Simulation summary

Q: What does rev-vdW-DF2//r²SCAN+rVV10 give for the reaction O-AlMe(OiPr)* + H2O + H2O → O-Al(OH)(OiPr)* + CH4 + H2O (co-reactant's ligand exchange; following O-H* + AlMe2(OiPr) → O-AlMe(OiPr)* + CH4; the grafted Al is bonded to one O and one OH of the surface) on α-cristobalite SiO2(101) with 4.9 single silanols per nm² (1.63 nm² cell) (remark: r2SCAN+rVV10 missed its lab check on barriers)?
A: The energy barrier measured from the adsorbed state is 1.11 eV, the ETS relative to separated reactants is -0.39 eV and the Ea,rev (from adsorbed products) is 1.61 eV.

Q: What does rev-vdW-DF2//r²SCAN+rVV10 give for the etch step (*N)SiF3 + HF(g) + NH3(g) → *NH + NH3(g) + SiF4(g) (HF breaking the last Si-N back bond, with NH3 as the proton's relay; once the site has reacted with 2 HF) on β-Si3N4(0001) (OH: 6.0 nm⁻², NH: 6.0 nm⁻²) (periodic slab with a lateral area of 1.50 nm²) (remark: not checked against measurements; a lower adsorbed state, with the proton already passed, may exist; a proton is already shared or passed in the adsorbed state; the surface is metastable, as it has a lower form)?
A: The ΔE_ads of the co-adsorbed reactant pair (negative if favorable) is -1.56 eV.

Task: estimate the r²SCAN-D4//ωB97X-D3(BJ) result for the reaction RuBr(CO)4(g) + e⁻ → Ru(CO)4⁺(g) + Br(g) + 2e⁻ (remark: not checked against measurements).
Answer: thermochemical threshold at 0 K 10.18 eV

Q: What does RPBE give for interstitial Si (Si_i) in Ni2Al3 (P-3m1, #164) (remark: not checked against measurements)?
A: The defect formation energy relative to the lowest-energy Si site at the Ni-rich limit where a native defect becomes spontaneous is 1.51 eV, the defect formation energy relative to the lowest-energy Si site at the Al-rich limit where a native defect becomes spontaneous is 0.98 eV and the relative formation energy of Si (most stable site = 0) at chemical potentials midway between the two limits is 1.21 eV.